First-principles data

At the DFT-PBE level, Pb2TiMnO6 in P4/mmm shows an a-axis lattice constant of 3.937 Å, a unit cell dimension c of 7.806 Å, a ρ of 8.416 g/cm3 and an average nearest-neighbor distance of 2.101 Å.
According to DFT-PBE, rhombohedral Na$_2$PtO$_6$ in R$\bar{3}$, #148 (pressurized to 3 GPa) has an a-axis lattice constant of 5.974 Å, a unit cell dimension c of 9.906 Å, a ρ of 5.484 g/cm3, an average nearest-neighbor distance of 1.726 Å, a shortest Pt nearest-neighbour distance of 2.022 Å and a distance from Pt to its farthest first-shell neighbor of 2.022 Å.
At the DFT-PBEsol level, rhombohedral Pt$_4$Bi$_7$Sb in R3, #146 (+1.6% isotropic strain within the (0001) plane) shows an a-axis lattice constant of 9.543 Å, a unit cell dimension c of 11.53 Å, a ρ of 12.96 g/cm3, an average nearest-neighbor distance of 2.759 Å, a shortest Sb nearest-neighbour distance of 2.711 Å and a distance from Sb to its farthest first-shell neighbor of 2.973 Å.
According to DFT-PBE, monoclinic Hf$_2$TiCrN$_4$ in P2/m, #10 (+1.5% isotropic strain within the (100) plane) has an a-axis lattice constant of 5.225 Å, a lattice parameter b of 3.183 Å, a unit cell dimension c of 5.506 Å, a ρ of 9.938 g/cm3, an average nearest-neighbor distance of 2.188 Å and a shortest N nearest-neighbour distance of 2.169 Å.
According to DFT-PBE, tetragonal ZrWO$_5$ in I4mm, #107 has an a-axis lattice constant of 5.343 Å, a unit cell dimension c of 9.766 Å, a ρ of 4.229 g/cm3 and an average nearest-neighbor distance of 1.884 Å.
According to DFT-r2SCAN, monoclinic InCuO in C2/c, #15 (pressurized to 2.5 GPa) has an a-axis lattice constant of 6.859 Å, a lattice parameter b of 6.146 Å, a unit cell dimension c of 10.25 Å, a ρ of 6.242 g/cm3 and an average nearest-neighbor distance of 1.989 Å.
At the DFT-PBE level, rutile hafnium(IV) oxide (+2% isotropic strain within the (001) plane) shows an a-axis lattice constant of 4.957 Å, a unit cell dimension c of 3.188 Å, a ρ of 8.926 g/cm3, an average nearest-neighbor distance of 2.099 Å, a shortest O nearest-neighbour distance of 2.099 Å and a distance from O to its farthest first-shell neighbor of 2.139 Å. When unstrained HfO2 (phase not stated) is measured, the density is 10.108 g/cm³ (X-ray diffraction).
At the DFT-r2SCAN level, orthorhombic ordered InSe$_{0.5}$S$_{0.5}$ in Pmn2$_1$, #31 (+0.8% isotropic strain within the (001) plane) shows an a-axis lattice constant of 4.083 Å, a lattice parameter b of 4.848 Å, a unit cell dimension c of 10.81 Å, a ρ of 5.285 g/cm3, an average nearest-neighbor distance of 2.568 Å and a shortest Se nearest-neighbour distance of 2.641 Å.